| Formula | Symmetry | System | Method | Remark | Result |
|---|---|---|---|---|---|
| wurtzite GaN | P63mc | In on Ga's site next to interstitial Ga, charge +1, atom: In with 4 N at 2.10 to 2.16 Å, part of the defect | r2SCAN meta-GGA | - | ground-state Bader charge of In 1.55 e |
| hydroxylated cubic bixbyite In$_{2}$O$_{3}$(111) (3.4 bridging OH/nm²) | - | surface In atom (bonded to 5 O; 1.5 Å below the adsorbate-free surface's top heavy atom) beside the adsorbed product of the step O-H* + Si2Cl6 → O-Si(SiCl3)Cl2* + HCl (SiCl3 = trichlorosilyl), coverage 0.56 per nm² | r²SCAN on r²SCAN+rVV10 geometries | the product may have lower forms | Bader charge on In in the ground state 1.88 e; Bader atomic charge q(In) in the core-hole final state, hole charge counted 2.29 e |